First-principles data

With r2SCAN+rVV10, we obtain for the etch step (*Ge)Ge(OH)3 + H2O(g) → *GeH + Ge(OH)4(g) (H2O breaking the last Ge-Ge back bond; once the site has reacted with 2 H2O) on slab of Ge(111) whose top-layer atoms are each capped with one H (1.25 nm² cell) (remark: its k-points omit Γ, so the gap may be too wide; may include the relief of strain in an etched pit) a position of the slab's highest occupied electronic level after the step and loss of any gaseous product (vacuum level set to zero) of -4.71 eV and an E_LUMO − E_vac of the slab (after the step, any gaseous product desorbed) of -3.15 eV.